Compound, Space group, System, Functional, Remark, Result
Al3YN4, "Cm, #8", "antimony on the aluminum site (Sb(Al)), ordered-alloy cell, site 2a, N coordination number 4, mean distance to these N atoms 1.96 Å, with elemental reference states as the atomic chemical potentials", rev-vdW-DF2 with HSE06 band edges, not checked against measurements, defect formation energy at mid-gap 4.54 eV; favoured charge state with the Fermi energy at the middle of the band gap 0.00 e
SiO2 with an amorphous structure, -, "one Ar atom, at the minimum-energy site of one simulation cell, centre 3.05 Å from the closest atom of the guest-free glass, closest contact Ar···O = 3.10 Å", r²SCAN on r²SCAN+rVV10 geometries, not checked against measurements; a learned potential made the glass, "insertion energy (from the gas phase, negative when bound) -0.01 eV"
rutile-type TiO2 with 1 substitutional Al on the Ti sublattice and 1 interstitial H per 8-formula-unit cell, -, "coherent (110) epitaxy on IrO2, most stable of the configurations tested, P1, ideal rutile setting with a ≤ b", PBEsol on r²SCAN+rVV10 geometries, this method missed its lab check, ion-clamped dielectric constant in the a direction 6.53; bb component of the electronic dielectric tensor 6.63; optical dielectric constant along the c axis 6.88
gas-phase dissociative electron attachment e⁻ + ZnEt2(AsH3) → ZnEt(AsH3)⁻ (as loosely held pieces) + C2H5, -, -, PBE0-D3(BJ)//ωB97X-D3(BJ), not checked against measurements, thermodynamic threshold energy at 0 K 1.90 eV
CH3CH(CH2)O surface species on C54-TiSi2(131) with Si and Ti in the outermost layer (axis lengths a < b < c), -, -, RPBE//rev-vdW-DF2, the same calculation in rev-vdW-DF2 missed its lab check, "energy of formation from CH4(g), H2O(g) and H2(g) 1.94 eV"
diffusion of the Si self-interstitial along the (114)[1-10] symmetric tilt grain boundary in C11b WSi2, -, -, RPBE, not checked against measurements, energy change on moving the defect from bulk WSi2 to the boundary (negative if energetically favourable) -3.88 eV
"a 3-atom Pd cluster on Si(111), with one CH3 on each top Si atom", -, "lowest form found, unreacted with the surface", r²SCAN+rVV10, this method missed its lab check; rests on an intact structure that is metastable against reacting with the surface; this method wrongly makes the bulk metal magnetic, energy per atom above the bulk-metal reference 2.45 eV
amorphous In-Ga oxide (In:Ga = 1:1), -, "O atom (bonded to 3 Ga; 3.22 Å from the defect) at an O vacancy (charge 0; the missing O was bonded to 2 In and 1 Ga; nearest metals In at 1.8 Å, In at 2.3 Å, Ga at 3.0 Å, Ga at 3.1 Å and Ga at 3.3 Å)", r2SCAN, such values missed their lab check; a learned potential made the glass, ¹⁷O quadrupolar coupling constant C_Q 6.39 MHz; quadrupolar asymmetry parameter ηQ 0.30
gaseous SnF3(NH2), -, name: amidotrifluorotin, ωB97X-D3(BJ), -, ZPE 0.856 eV; lowest harmonic vibrational frequency 49 cm^-1; maximum harmonic wavenumber ν̃_max 3661 cm^-1
gas-phase reaction Rh2Cl2(CO)4 → Rh2Cl2(CO)3 + CO, -, -, a collision-limit estimate on PBE0-D3(BJ) with Lindemann falloff, not checked against measurements, log10 of the upper limit to the rate constant in s⁻¹ at 300 °C in 100 Pa of N2 -1.2
one Sb atom on defect-free freestanding single-layer 1T-HfSe2, -, activated state for permeation through the membrane, r²SCAN+rVV10, -, distance of the atom from the monolayer mid-plane 0.59 Å; Bader charge on the Sb atom 0.05 e; site-projected moment of Sb (Hirshfeld scheme) 0.16 Bohr magnetons; total magnetisation 1 Bohr magnetons; shortest Sb-Se distance 2.56 Å; shortest Sb-Hf distance 2.71 Å
a-Si3N4 with 4.3 NH2/nm² and 4.3 NH/nm², -, "bis(ethylcyclopentadienyl)ruthenium adsorbed on a full inhibitor layer of pivalic acid (bound by tBuCOOH + NH2* → C5H9O2* + NH3; 3.4 per nm²), in-plane cell area 1.16 nm²", transition-state theory on rev-vdW-DF2//r²SCAN+rVV10, not checked against measurements; one patch of a glass that a learned potential made; the slab has a lower form; with estimated vibrations, log10 of the rate coefficient for molecular desorption in s⁻¹ at 150 °C 12.7
interfacial P at coincident Rh(111)/w-AlN(000-1) (N-terminated), -, "substituting on the most compressed Rh site, one solute atom per 0.75 nm², matched at 4:3 surface cells, rotated by 30°, AlN strained by -0.1% and -0.1%", r2SCAN, "not checked against measurements; an idealized interface, with no sites tried inside the AlN", "solute segregation energy, referenced to a substitutional site in bulk Rh (negative values favour segregation) -1.05 eV"
Pca21-phase Hf0.5Zr0.5O2 doped with 6.25% Y and 6.25% Gd (cation-site basis) and containing 3.12% compensating O vacancies (O-site basis), -, "mechanically free, single Hf14Zr14Y2Gd2O62 SQS, monodomain, long axis as 1, polarization as 3, sign of P taken from the fluorite reference", PBEsol, not checked against measurements, elastic constant C44 69 GPa; elastic constant C55 57 GPa; elastic constant C66 94 GPa
Ta at the Cu/TiN coincidence phase boundary with (111) planes facing each other and N-terminated TiN, -, "one solute atom per 0.66 nm², with TiN strained -2.4% and -2.4% to fit a 4:3 surface-cell match at 30° rotation", RPBE, "the same calculation in r2SCAN missed its lab check; an idealized interface, with no sites tried inside the TiN; the two sides sheared, so it depends on the coverage", "Δ(2γ_int) per solute atom in the Rice-Wang model, solute on the Cu fracture surface (negative = embrittling) 2.67 eV"
•Si≡Si3 defect near the Si2N2O/Si(001) interface, -, "1.0 Å into the Si from interface 2, total charge -1, reaction: Si-H + H in a bond of the channel → bare Si + H2", r2SCAN, one path at one site in one model; the bonds that change differ from those named; the same calculation in HSE06 missed its lab check, "energy of the initial state relative to the neutral dangling bond alone, H2 in the gas and an electron at the conduction edge of Si -0.44 eV; energy of the transition state relative to the neutral dangling bond alone, H2 in the gas and an electron at the conduction edge of Si 1.51 eV"
uncovered Ir(111) surface, -, "reaction N2H4 → NHNH2* + H* (dissociative adsorption), in-plane supercell area 1.02 nm²", RPBE//r²SCAN+rVV10, r2SCAN+rVV10 missed its lab check on barriers, forward reaction barrier from the adsorbed state 0.75 eV; transition state energy with respect to the isolated reactants 0.13 eV; ΔE‡_rev 0.60 eV
HfSb, "P2_13, #198", crystal structure from r2SCAN, PBEsol, -, ρ₀λ product (constant mean free path approximation) 18.1 ×10⁻¹⁶ Ω m²
"a C dangling bond (backed by three Si, a C adatom over a second-layer C) with added H near the interface of SiO2 on the polar faces of 4H-SiC", -, "0.4 Å into the amorphous SiO2 from interface 1, the Si face, (0001), of 4H-SiC against SiO2", HSE06, one site in one model; a lower structure may be missing; the defect moves or rebonds away from this site; this method missed its lab check, binding energy (positive if bound) relative to interstitial H 7.0 Å into the 4H-SiC (Fermi level at the VBM of 4H-SiC) 1.54 eV
bare W(110), -, "reaction MoCl5 → MoCl4* + Cl* at a full inhibitor layer of hexafluoroacetylacetone (enol) (bound by Hhfac → C5HO2F6* + ½ H2; 2.0 per nm²), less one molecule per cell,, 1.48 nm² cell, gas at 10 Pa", transition-state theory on optB88-vdW//r²SCAN+rVV10, "not checked against measurements; from a constrained structure, not a true saddle; with estimated vibrations", "log10(net TOF / s⁻¹) at 250 °C, without competing reactions 4.1; log10(net TOF / s⁻¹) at 400 °C, without competing reactions 4.0; log10(net TOF / s⁻¹) at 550 °C, without competing reactions 3.7"
"P-doped SiGe (F-43m, 6.25% of Si sites substituted, 1.5×10²¹ cm⁻³)", -, "long-range-ordered alloy, regularly spaced neutral dopants, constrained to the pristine r2SCAN cell, no SO coupling", TASK on r²SCAN geometries, the same calculation in HSE06 missed its lab check, "calculated bandgap shift upon doping, measured between the host-like band edges -0.018 eV"
Ru adatom on the Al-terminated Ru2Al3(001) surface (Os2Al3 structure), -, "most stable termination, unreconstructed", RPBE, not checked against measurements; uses lower magnetic states in which it wasn't relaxed, "E_form^eff (T = 300 °C, vs. bulk crystal at exact stoichiometry) 1.81 eV"
layer of H adatoms on the (100) surface of HfN with mixed Hf-N termination, -, slab cell with a surface area of 1.03 nm², rev-vdW-DF2, not checked against measurements; lies above a mixture of thinner and denser layers in rev-vdW-DF2; the program warned about an electronic state, mean energy of formation per adsorbate from H2(g) at 7.8 per nm² -0.20 eV
coherently strained Re film on bare ZrN(100), -, 2 atomic layers, r²SCAN+rVV10, -, "E_vac − EF 4.52 eV; d_min(first layer–N_sub) 2.10 Å; Bader atomic charge averaged over the first layer 0.01 e; abs(μ_spin) per atom (Hirshfeld, top layer) 0.00 Bohr magnetons; d-band center of the topmost atomic layer (EF = 0) -0.96 eV"